{"compound": "InGaZnO4 (R3m) containing 3.1×10²¹ cm⁻³ of B_Ga defects (25% of Ga sites)", "system": "crystal with Ga and Zn in separate layers, periodic array of neutral dopants, at the undoped r2SCAN lattice, site symmetry 3m, no spin-orbit coupling", "method": "TASK on r2SCAN geometries", "remark": "not checked against measurements; the valence band edge is ill-defined", "theoretical ⟨E⟩ − Ev of the impurity band in the bandgap [eV]": 0.23, "theoretical lowest energy of the dopant-induced band in the gap, referenced to the top of the valence band [eV]": 0.11, "theoretical in-gap impurity band maximum above the valence band edge [eV]": 0.39, "electron occupancy of the impurity band in the bandgap [%]": 100, "percentage boron character of the dopant-induced band in the gap [%]": 0.0, "weight of the in-gap impurity band on the neighbors of B [%]": 39}
{"compound": "P63mc 4H-SiC with 1.56% substitution of Si by Te (7.6×10²⁰ cm⁻³)", "system": "ordered array of neutral impurities on hexagonal (h) sites, 4 nearest-neighbor C, pure host's r2SCAN lattice, local symmetry 3m, spin-orbit coupling neglected", "method": "LAK on r2SCAN geometries", "remark": "not checked against measurements; another form is close in energy, and other methods may prefer it", "theoretical ⟨E⟩ − Ev of the impurity band in the bandgap [eV]": 2.03, "theoretical lowest energy of the dopant-induced band in the gap, referenced to the top of the valence band [eV]": 1.78, "theoretical in-gap impurity band maximum above the valence band edge [eV]": 2.11, "electron occupancy of the impurity band in the bandgap [%]": 100, "percentage tellurium character of the dopant-induced band in the gap [%]": 33, "weight of the in-gap impurity band on the neighbors of Te [%]": 32}
{"compound": "InP (F-43m) with O on 3.7% of the P sites (7.3×10²⁰ cm⁻³)", "system": "periodic array of neutral dopants, at the undoped r2SCAN+rVV10 lattice, no spin-orbit coupling", "method": "LAK on r2SCAN geometries", "remark": "not checked against measurements; its carriers are neither clearly free nor bound", "theoretical ⟨E⟩ − Ev of the impurity band in the bandgap [eV]": 1.25, "theoretical lowest energy of the dopant-induced band in the gap, referenced to the top of the valence band [eV]": 0.45, "theoretical in-gap impurity band maximum above the valence band edge [eV]": 1.56, "electron occupancy of the impurity band in the bandgap [%]": 50, "percentage oxygen character of the dopant-induced band in the gap [%]": 7, "weight of the in-gap impurity band on the neighbors of O [%]": 43}
{"compound": "heavily boron-doped β-Ga2O3 (C2/m) with dopants occupying 4.17% of the gallium sites (1.6×10²¹ atoms/cm³)", "system": "r2SCAN cell dimensions of the dopant-free crystal, periodic neutral dopants on 4-coordinate sites with O ligands, local point group m, spin-orbit effects excluded", "method": "DFT-r2SCAN", "remark": "not checked against measurements; another form is close in energy, and other methods may prefer it", "theoretical ⟨E⟩ − Ev of the impurity band in the bandgap [eV]": 0.10, "theoretical lowest energy of the dopant-induced band in the gap, referenced to the top of the valence band [eV]": 0.03, "theoretical in-gap impurity band maximum above the valence band edge [eV]": 0.12, "electron occupancy of the impurity band in the bandgap [%]": 100, "percentage boron character of the dopant-induced band in the gap [%]": 0.0, "weight of the in-gap impurity band on the neighbors of B [%]": 55}